First-principles data

## wurtzite GaN (P6_3mc, hexagonal), Be–Fe defect pair (Be_Ga–Fe_Ga), charge 0, spin 3, about C1 symmetry, nucleus: Ga with 4 N at 1.93 to 1.95 Å, 4.5 Å from the atom with the most spin
PBEsol on HSE06 geometries results
remark: a state with opposed spins is lower; not HSE06's ground state; not a gapped ground state in this method
⁶⁹Ga quadrupolar coupling constant CQ: 12.6 MHz
∫(ρ↑ − ρ↓) dV over the atom's Voronoi cell: -0.001 electrons

## beta-Ga2O3 (C2/m), Zn on Ga's site next to Zn on Ga's site, charge -1, spin 1/2, on the Ga site with 4 O at a mean 1.84 Å and the Ga site with 4 O at a mean 1.84 Å, about Cs symmetry, nucleus: Ga with 4 O at 1.83 to 1.86 Å, 3.28 Å from the atom with the most spin, mean of 2 alike
PBEsol on HSE06 geometries results
⁶⁹Ga quadrupolar coupling constant CQ: 14.5 MHz
∫(ρ↑ − ρ↓) dV over the atom's Voronoi cell: -0.001 electrons

## monoclinic InGaZnO4 (P2/m, monoclinic), Li–Li defect pair (Li_Zn–Li_Zn), Ga and Zn ordered in rows, charge -1, spin 1/2, about Cs symmetry, nucleus: Ga with 4 O at 1.84 to 1.86 Å, 2.64 Å from the atom with the most spin
hybrid DFT (HSE06) results
⁶⁹Ga quadrupolar coupling constant CQ: -12.0 MHz
quadrupole asymmetry parameter: 0.82
∫(ρ↑ − ρ↓) dV over the atom's Voronoi cell: -0.003 electrons
PAW-sphere s spin population of the atom: -0.002 electrons
PAW-sphere p spin population of the atom: -0.004 electrons
d-projected spin magnetization within the atom's PAW sphere: 0.001 electrons

## alpha-quartz SiO2, As–Ga defect pair (As_Si–Ga_Si), charge +1, spin 1/2, about C1 symmetry, nucleus: Ga with 4 O at 1.75 to 1.94 Å, part of the defect, 1.94 Å from the atom with the most spin
r2SCAN on HSE06 geometries results
remark: HSE06, which gave the structure, may spread the hole too far; the sign means little, as η is near 1
⁶⁹Ga quadrupolar coupling constant CQ: -44.7 MHz

## alpha-Al2O3 (R-3c), Ga on Al's site next to interstitial Cu, charge 0, spin 1/2, about C3 symmetry, nucleus: Ga with 3 O at 1.91 to 1.92 Å and 1 Cu at 2.10 Å, part of the defect and with the most spin
DD-PBE0 on HSE06 geometries results
remark: this charge is never the stable one
⁶⁹Ga quadrupolar coupling constant CQ: -52.9 MHz
∫(ρ↑ − ρ↓) dV over the atom's Voronoi cell: 0.345 electrons

## m-ZrO2, F–Ga defect pair (F_O–Ga_Zr), charge +1, spin 1/2, on the O site with 3 Zr at a mean 2.09 Å, about C1 symmetry, nucleus: Ga with 5 O at 1.90 to 2.12 Å, part of the defect, 2.12 Å from the atom with the most spin
r2SCAN on HSE06 geometries results
remark: a lower, rearranged state exists; the sign means little, as η is near 1
⁶⁹Ga quadrupolar coupling constant CQ: 20.8 MHz